DFT results

crystal, space group, theory, result
ClO2F, P1, r2SCAN+rVV10, formation enthalpy -0.30 eV atom⁻¹
YCoNi4Si3, "Cmcm, orthorhombic", r²SCAN, magnetization M 0.00 Bohr magnetons per atom